First-principles data

[PBEsol + Landauer transport] Sn at the Σ = 9 (114)[11̄0] symmetric tilt grain boundary in bcc Mo, substituting for Mo, 1.19 solute atoms per nm² (remark: the same calculation in r2SCAN missed its lab check on pure metals' clean boundaries; may not be converged): change in specific resistance relative to the clean grain boundary = 0.015 fΩ m², resistance-area product = 0.854 fΩ m², average reflection probability R = 52.0 %, G/A (Landauer) = 0.6091 ×10¹⁵ S/m²
[LAK + Landauer transport] interstitially dissolved N at the Σ3 (112)[11̄0] symmetric tilt grain boundary in CsCl-type NiAl, 1.24 solute atoms per nm² (remark: the same calculation in r2SCAN missed its lab check on pure metals' clean boundaries): change in specific resistance relative to the clean grain boundary = 0.186 fΩ m², resistance-area product = 0.491 fΩ m², average reflection probability R = 33.9 %, G/A (Landauer) = 0.6910 ×10¹⁵ S/m²
[PBEsol + Landauer transport] Si substituting for Co at the Σ5 (310)[001] symmetric tilt grain boundary in fluorite CoSi2, 1.12 solute atoms per nm² (remark: the same calculation in r2SCAN missed its lab check on pure metals' clean boundaries; a lower structure may exist; may not be converged): change in specific resistance relative to the clean grain boundary = 0.31 fΩ m², resistance-area product = 2.54 fΩ m², average reflection probability R = 67.3 %, G/A (Landauer) = 0.2647 ×10¹⁵ S/m²
[LAK + Landauer transport] Cl at the Σ5 (310)[001] symmetric tilt grain boundary in fcc Ir, substituting for Ir, 1.07 solute atoms per nm² (remark: the same calculation in r2SCAN missed its lab check on pure metals' clean boundaries; may not be converged): change in specific resistance relative to the clean grain boundary = 0.009 fΩ m², resistance-area product = 0.829 fΩ m², average reflection probability R = 62.5 %, G/A (Landauer) = 0.7544 ×10¹⁵ S/m²
[LAK + Landauer transport] interstitial O at the (8 9̄ 1 12)/(3 2 5̄ 1̄8) asymmetric grain boundary (64°) of hcp Ru, site ranked 12 of 159 from the most stable by a learned potential, 0.8 solute atoms per nm² (remark: the same calculation in r2SCAN missed its lab check on pure metals' clean boundaries; the solute changed the boundary's structure): change in specific resistance relative to the clean grain boundary = 0.048 fΩ m², resistance-area product = 0.746 fΩ m², 1 − T̄ for electrons incident from the (8 9̄ 1 12) grain (T̄ = mean transmission probability) = 55.5 %, 1 − T̄ for electrons incident from the (3 2 5̄ 1̄8) grain (T̄ = mean transmission probability) = 57.3 %, G/A (Landauer) = 0.7556 ×10¹⁵ S/m²
[PBEsol + Landauer transport] interstitial hydrogen impurity at the (101) twin interface in C54 TiSi₂, 1.24 solute atoms per nm², with a the shortest axis and c the longest (remark: the same calculation in r2SCAN missed its lab check on pure metals' clean boundaries; the solute hardly binds there; the solute's site lies off the boundary plane; may not be converged): change in specific resistance relative to the clean grain boundary = 0.104 fΩ m², resistance-area product = 1.07 fΩ m², average reflection probability R = 40.8 %, G/A (Landauer) = 0.3804 ×10¹⁵ S/m²
[LAK + Landauer transport] phosphorus-containing Σ = 5 (001) twist boundary in face-centred cubic Rh, interstitial, 1.38 solute atoms per nm² (remark: the same calculation in r2SCAN missed its lab check on pure metals' clean boundaries; the solute changed the boundary's structure; the functionals differ widely on the added resistance; may not be converged): change in specific resistance relative to the clean grain boundary = 0.032 fΩ m², resistance-area product = 0.407 fΩ m², average reflection probability R = 49.4 %, G/A (Landauer) = 1.213 ×10¹⁵ S/m²
[r2SCAN + Landauer transport] fcc Cu Σ3(112)[11̄0] symmetric tilt GB with H solute, interstitial, 3.19 solute atoms per nm² (remark: this method missed its lab check on pure metals' clean boundaries; may not be converged): change in specific resistance relative to the clean grain boundary = 0.082 fΩ m², resistance-area product = 0.187 fΩ m², average reflection probability R = 17.4 %, G/A (Landauer) = 0.9311 ×10¹⁵ S/m²
[r2SCAN + Landauer transport] Mn substituting for Al at the Σ5 (210)[001] symmetric tilt grain boundary in L12 Al₃Sc, 0.89 solute atoms per nm² (remark: this method missed its lab check on pure metals' clean boundaries; what a magnetic solute adds depends strongly on the functional; may not be converged): change in specific resistance relative to the clean grain boundary = 0.35 fΩ m², resistance-area product = 1.89 fΩ m², average reflection probability R = 52.1 %, G/A (Landauer) = 0.2761 ×10¹⁵ S/m²
[PBEsol + Landauer transport] C_Si substitutional defect at the (110) twin boundary of MnP-type NiSi, 2.94 solute atoms per nm² (remark: the same calculation in r2SCAN missed its lab check on pure metals' clean boundaries): change in specific resistance relative to the clean grain boundary = 0.73 fΩ m², resistance-area product = 1.87 fΩ m², average reflection probability R = 53.6 %, G/A (Landauer) = 0.2858 ×10¹⁵ S/m²
[LAK + Landauer transport] Zn substituting for Ru at the Σ3 (112)[1-10] symmetric tilt grain boundary in CsCl-type RuAl, 1.15 solute atoms per nm² (remark: the same calculation in r2SCAN missed its lab check on pure metals' clean boundaries; may not be converged): change in specific resistance relative to the clean grain boundary = 0.176 fΩ m², resistance-area product = 0.873 fΩ m², average reflection probability R = 54.3 %, G/A (Landauer) = 0.6227 ×10¹⁵ S/m²
[LAK + Landauer transport] S on the Al site at the (112)[11̄0] symmetric tilt grain boundary of θ-CuAl₂, 1.21 solute atoms per nm² (remark: the same calculation in r2SCAN missed its lab check on pure metals' clean boundaries; may include another fault beside the boundary; a lower structure may exist; may not be converged): change in specific resistance relative to the clean grain boundary = 0.179 fΩ m², resistance-area product = 0.791 fΩ m², average reflection probability R = 43.5 %, G/A (Landauer) = 0.5503 ×10¹⁵ S/m²